Calculated properties

[r2SCAN+rVV10 with HSE06 band edges] GaAl3Sb4 in P-43m, Sb on Al's site: unpaired electron count at charge +2 = 0.00, unpaired electron count at charge +1 = 1, unpaired electron count at charge 0 = 0.00
[r²SCAN] double perovskite strontium copper tellurate(001), terminated by half a plane of Sr over O, from the bulk band edges: ionization energy = 3.39 eV
[r2SCAN+U] monoclinic manganese gallium fluoride MnGa2F6(11-1) in C2/c, terminated by F (out of GaF4) over Ga, GaF3 (out of GaF4) and F, from the bulk band edges: ionization energy = 7.35 eV
[r²SCAN] orthorhombic O6 P2 Pd1(210) in Pmna, terminated by half a plane of O over PO: O surface-atom displacement along the outward normal, referenced to the slab center = -0.05 Å